DFT results

BiCeBa2O6 in P-1
functional: r²SCAN
net magnetic moment μ: 0.00 Bohr magnetons per atom

Ga31SbAs8P24 in R3m
functional: r²SCANh
net magnetic moment μ: 0.00 Bohr magnetons per atom

CoScC2 in Amm2
functional: r²SCAN
net magnetic moment μ: 0.00 Bohr magnetons per atom

NbTaS4 in Pm
functional: r²SCAN+rVV10
net magnetic moment μ: 0.00 Bohr magnetons per atom

Al18AsN17 in Pmc2_1
functional: r²SCAN
net magnetic moment μ: 0.00 Bohr magnetons per atom

SiN in Pbca
functional: r²SCAN
net magnetic moment μ: 0.00 Bohr magnetons per atom

ScTiO3 in R-3
functional: r²SCAN+U
net magnetic moment μ: 0.00 Bohr magnetons per atom

Mo18Ti2HfFeNiS41 in P1
functional: r²SCAN
remark: the magnetic order is undecided
net magnetic moment μ: 0.00 Bohr magnetons per atom

Nb19Rb4O49 in Immm
functional: r²SCAN
remark: the magnetic order is undecided
net magnetic moment μ: 0.01 Bohr magnetons per atom

Ca2PI in R-3m
functional: r²SCAN
net magnetic moment μ: 0.00 Bohr magnetons per atom

TlIrTi2 in I4/mmm
functional: r²SCAN
remark: the magnetic order is undecided
net magnetic moment μ: 0.00 Bohr magnetons per atom

Au2SnWO6 in C2
functional: r²SCAN
net magnetic moment μ: 0.00 Bohr magnetons per atom

BiZr2O2 in I4/mmm
functional: r²SCAN
net magnetic moment μ: 0.00 Bohr magnetons per atom

Al6KCsO4N4 in P-42_1m
functional: r²SCAN+rVV10
net magnetic moment μ: 0.00 Bohr magnetons per atom

AlZn4AsS4 in I-4
functional: r²SCAN
net magnetic moment μ: 0.00 Bohr magnetons per atom

Bi2Co12Fe10Na in Pmma
functional: r²SCAN
remark: the magnetic order is undecided
net magnetic moment μ: 2.02 Bohr magnetons per atom

Sc2C3O9 in R32
functional: r²SCAN
net magnetic moment μ: 0.00 Bohr magnetons per atom

HfSc3CsGeN3 in Cmcm
functional: GGA-PBEsol
net magnetic moment μ: 0.00 Bohr magnetons per atom

Ba14AcBi7In6O42 in R-3
functional: r²SCANh
net magnetic moment μ: 0.00 Bohr magnetons per atom

Ag2Os2TaTi2 in I4/mmm
functional: r²SCAN
remark: the magnetic order is undecided
net magnetic moment μ: 0.09 Bohr magnetons per atom

Mg8Th6Na2RbP8N6H in I4/mmm
functional: r²SCAN+rVV10
net magnetic moment μ: 0.00 Bohr magnetons per atom

Cd2TeSe in Cmmm
functional: HSE
net magnetic moment μ: 0.00 Bohr magnetons per atom

AgCa2N in Cmcm
functional: GGA-PBEsol
net magnetic moment μ: 0.00 Bohr magnetons per atom

Pa2PbO6 in P-31m
functional: r²SCAN
net magnetic moment μ: 0.00 Bohr magnetons per atom